Computed values

According to transition-state theory on ωB97M-V//r2SCAN+rVV10, the reaction Ru(EtCp)2 → Ru(EtCp)* + EtCp* (Ru(EtCp)2 = bis(ethylcyclopentadienyl)ruthenium) on hydroxylated monoclinic HfO2(-111) slab with a terminal OH density of 2.3 nm⁻² and a bridging OH density of 2.3 nm⁻² (10 Pa gas pressure, 1.31 nm² cell) (remark: r2SCAN+rVV10 missed its lab check on sticking probabilities; with estimated vibrations) has a log10 of the rate constant of the reaction from the adsorbed state in s⁻¹ (250 °C) of -14.4.
At the ωB97M-V//r2SCAN+rVV10 level, bis(N,N'-diisopropylacetamidinato)manganese adsorbed on a-Si3N4 slab terminated by NH2 (4.3 nm⁻²) and NH (4.3 nm⁻²) (simulation cell cross-section 2.33 nm²) (remark: not checked against measurements; one patch of a glass that a learned potential made; the adsorbed molecule has a nearly broken bond; the slab has a lower form) shows a molecular adsorption energy (negative if bound) of -1.61 eV.
At the transition-state theory on rev-vdW-DF2//r2SCAN+rVV10 level, the reaction [C4H9S]* + MoO2Br2 → Br* + [C4H9S]MoO2Br at a full inhibitor layer of butanethiol (bound by BuSH → C4H9S* + ½ H2; 5.6 per nm²) on bare TiN(100) surface (10 Pa gas pressure, 1.78 nm² cell) (remark: not checked against measurements; from a constrained structure, not a true saddle; other bonds change too; the reference layer relaxed to a lower form; the top may be a constrained point on the way into the layer; with estimated vibrations) shows a log10 of the net rate per site in s⁻¹, ignoring competing reactions (250 °C) of -19.0, a log10 of the net rate per site in s⁻¹, ignoring competing reactions (400 °C) of -15.2 and a log10 of the net rate per site in s⁻¹, ignoring competing reactions (550 °C) of -12.7.
At the transition-state theory on rev-vdW-DF2//r2SCAN+rVV10 level, HfCl4 adsorbed on a full inhibitor layer of 1,3-diisopropylimidazol-2-ylidene (bound by IiPr → IiPr*; 1.3 per nm²) on bare Cu(111) surface (10 Pa gas pressure, 1.48 nm² cell) (remark: not checked against measurements; it binds more strongly between the inhibitors; rates may be too high at low temperature; with estimated vibrations) shows a log10 of the equilibrium fractional coverage by the intact molecule, ignoring reactions (250 °C) of -9.0.
According to r2SCAN+rVV10, H2O adsorbed on a full inhibitor layer of butanal (bound by butanal → C4H7O* + ½ H2; 5.4 per nm²) on bare Pt(111) surface (simulation cell cross-section 1.67 nm²) has a shortest distance from the molecule's H to the surface's O of 1.84 Å and a net Bader charge of the adsorbed molecule of -0.01 e.
According to r2SCAN+rVV10, the reaction [C8H18O3P]* + Ru(tmm)(CO)3 → [C8H18O3P]Ru(tmm)(CO)2* + CO (Ru(tmm)(CO)3 = tricarbonyl(trimethylenemethane)ruthenium) at a full inhibitor layer of octylphosphonic acid (bound by OctPO3H2 + OH* → PC8H18O3* + H2O; 4.1 per nm²), less one molecule per cell, on OH-terminated amorphous SiO2 (4.1 OH nm⁻²) (simulation cell cross-section 1.45 nm²) (remark: not checked against measurements; one patch of a glass that a learned potential made; the reference layer relaxed to a lower form; the slab has a lower form) has a reaction energy (from the separated reactants to the adsorbed products) of 1.63 eV.
According to transition-state theory on rev-vdW-DF2//r2SCAN+rVV10, the reaction Ru(tmm)(CO)3 → Ru(tmm)(CO)2* + CO* (Ru(tmm)(CO)3 = tricarbonyl(trimethylenemethane)ruthenium) at a full inhibitor layer of butyl(dimethylamino)dimethylsilane (bound by SiMe2(nBu)(NMe2) → SiC8H20N* + ½ H2; 1.9 per nm²), less one molecule per cell, on bare Ru(0001) (1.57 nm² cell, gas at 10 Pa) (remark: not checked against measurements; with estimated vibrations) has a Arrhenius activation energy of the reaction from the adsorbed state (250 °C) of 0.18 eV, a log10 of the rate constant of the reaction from the adsorbed state in s⁻¹ (250 °C) of 11.4, a log10 of the reverse rate constant in s⁻¹ (250 °C) of 12.3 and a log10 of the forward rate per site in s⁻¹, ignoring the reverse reaction (250 °C) of 4.2.
According to transition-state theory on optB88-vdW//r2SCAN+rVV10, MoCl5 adsorbed on a full inhibitor layer of bis(dimethylamino)dimethylsilane (bound by SiMe2(NMe2)2 + H* → SiC4H12N* + C2H7N; 2.0 per nm²), less one molecule per cell, on amorphous MoO3 with 4.1 OH per nm² (a model of molybdenum's native oxide) (1.46 nm² cell, gas at 10 Pa) (remark: not checked against measurements; it binds more strongly between the inhibitors; one patch of a glass that a learned potential made; rates may be too high at low temperature; with estimated vibrations) has a log10 of the equilibrium fractional coverage by the intact molecule, ignoring reactions (400 °C) of -2.4.
According to transition-state theory on optB88-vdW//r2SCAN+rVV10, MoO2Cl2 adsorbed on a full inhibitor layer of (dimethylamino)trimethylsilane (bound by SiMe3(NMe2) + H* → SiC3H9* + C2H7N; 2.3 per nm²) on hydroxylated rutile-type SnO2(110) with 4.7 μ1-OH and 4.7 μ2-OH per nm² (10 Pa gas pressure, 1.29 nm² cell) (remark: not checked against measurements; sensitive to the slab's thickness; with estimated vibrations) has a log10 of the equilibrium fractional coverage by the intact molecule, ignoring reactions (400 °C) of -10.3.
At the transition-state theory on HSE06-D3(BJ)//r2SCAN+rVV10 level, the reaction C5H7O2* + H2O → Hacac + OH* at a full inhibitor layer of acetylacetone (enol) (bound by Hacac + OH* → C5H7O2* + H2O; 3.6 per nm²) on amorphous Al2O3 with 7.2 OH per nm² (1.11 nm² cell, gas at 10 Pa) (remark: r2SCAN+rVV10 missed its lab check on layers' densities and losses; one patch of a glass that a learned potential made; the slab has a lower form; the top comes before the co-reactant splits) shows a Arrhenius activation energy of the reaction from the adsorbed state (250 °C) of 1.35 eV, a log10 of the rate constant of the reaction from the adsorbed state in s⁻¹ (250 °C) of 0.4, a log10 of the reverse rate constant in s⁻¹ (250 °C) of 12.9 and a log10 of the reaction probability per collision (250 °C) of -9.1.
At the r2SCAN+rVV10 level, the reaction Si(nPr)(OMe)3 → Si(nPr)(OMe)2* + OMe* (Si(nPr)(OMe)3 = trimethoxy(propyl)silane) on wurtzite CoO(0001) with 5.7 bridging OH per nm² (a model of cobalt's native oxide) (1.40 nm² cell) (remark: not checked against measurements) shows a reaction energy (from the separated reactants to the adsorbed products, with the surface annealed) of -2.13 eV.
According to rev-vdW-DF2//r2SCAN+rVV10, the reaction [C2H5O]* + Ru(tmm)(CO)3 → [C2H5O]Ru(tmm)(CO)2* + CO (Ru(tmm)(CO)3 = tricarbonyl(trimethylenemethane)ruthenium) at a full inhibitor layer of ethanol (bound by EtOH → C2H5O* + ½ H2; 5.9 per nm²), less one molecule per cell, on bare Mo(110) surface (simulation cell cross-section 1.54 nm²) (remark: not checked against measurements; a lower path may exist; from a constrained structure, not a true saddle; the reference layer relaxed to a lower form; the top may be a constrained point on the way into the layer) has a transition-state energy (relative to the separated reactants) of 0.73 eV.
According to rev-vdW-DF2//r2SCAN+rVV10, the reaction C4H4N* + H2 → pyrrole + H* at a full inhibitor layer of pyrrole (bound by pyrrole → C4H4N* + ½ H2; 4.7 per nm²) on bare W(110) surface (simulation cell cross-section 1.48 nm²) (remark: r2SCAN+rVV10 missed its lab check on layers' densities and losses; a barrierless path may exist; a lower path may exist; the saddle may be that of another motion) has an activation barrier (from the adsorbed state) of 1.00 eV and a transition-state energy (relative to the separated reactants) of 0.86 eV.
According to optB88-vdW//r2SCAN+rVV10, the reaction HfCp(OMe)3 → Hf(OMe)3* + C5H5* (HfCp(OMe)3 = (cyclopentadienyl)trimethoxohafnium) on disordered RuO2 layer on Ru(0001), with 3.8 OH per nm² (a model of ruthenium's native oxide) (1.57 nm² cell) (remark: r2SCAN+rVV10 missed its lab check on barriers; a lower path may exist; its electronic state is in doubt; one patch of a glass that a learned potential made) has a transition-state energy (relative to the separated reactants) of -0.75 eV.
At the ωB97M-V//r2SCAN+rVV10 level, the reaction Ru(CO)3(tmm·H)* + H2 → Ru(CO)2(tmm·H)(H2)* + CO on Si(100)-(2×1), with one H on each dimer atom, carrying the product of Si-H* + Ru(tmm)(CO)3 → Si-Ru(CO)3(tmm·H)* (simulation cell cross-section 1.18 nm²) (remark: not checked against measurements; the precursor's own reaction is doubtful) shows a reaction energy (from the separated reactants to the separated products) of 0.85 eV.
At the transition-state theory on r2SCAN+rVV10 level, the reaction Hf(NMe2)4 → Hf(NMe2)3* + NMe2* (Hf(NMe2)4 = tetrakis(dimethylamido)hafnium) at a full inhibitor layer of butanethiol (bound by BuSH → C4H9S* + H*; 3.6 per nm²), less one molecule per cell, on bare CoSi2(111) with the surface stacking sequence Si/Co/Si (10 Pa gas pressure, 1.10 nm² cell) (remark: not checked against measurements; an unconfirmed saddle; the product can fall back, so it assumes a further step that takes 1 s; with estimated vibrations) shows a log10 of the net rate per site in s⁻¹, ignoring competing reactions (150 °C) of -24.2, a log10 of the net rate per site in s⁻¹, ignoring competing reactions (250 °C) of -23.6 and a log10 of the net rate per site in s⁻¹, ignoring competing reactions (350 °C) of -23.2.
At the transition-state theory on optB88-vdW//r2SCAN+rVV10 level, the reaction Hf(NMe2)4 → Hf(NMe2)3* + NMe2* (Hf(NMe2)4 = tetrakis(dimethylamido)hafnium) at a full inhibitor layer of butanethiol (bound by BuSH → C4H9S* + H*; 4.4 per nm²), less one molecule per cell, on pristine NiSi(010) in the Pnma setting, where b is the smallest lattice parameter (10 Pa gas pressure, 1.13 nm² cell) (remark: not checked against measurements; crowded by its periodic images; from a constrained structure, not a true saddle; the final products' energy is unknown; the reference layer relaxed to a lower form; the slab has a lower form; with estimated vibrations) shows a log10 of the net rate per site in s⁻¹, ignoring competing reactions (150 °C) of -41.5, a log10 of the net rate per site in s⁻¹, ignoring competing reactions (250 °C) of -34.9 and a log10 of the net rate per site in s⁻¹, ignoring competing reactions (350 °C) of -30.4.
At the transition-state theory on optB88-vdW//r2SCAN+rVV10 level, tetrakis(dimethylamido)zirconium adsorbed on a full inhibitor layer of acetylacetone (enol) (bound by Hacac + OH* → C5H7O2* + H2O; 3.0 per nm²) on hydroxylated m-ZrO2(-111) slab carrying 4.5 bridging OH per nm² (simulation cell cross-section 1.33 nm²) (remark: not checked against measurements; with estimated vibrations) shows a log10 of the rate constant of molecular desorption in s⁻¹ (150 °C) of 10.2, a log10 of the rate constant of molecular desorption in s⁻¹ (250 °C) of 11.9 and a log10 of the rate constant of molecular desorption in s⁻¹ (350 °C) of 13.0.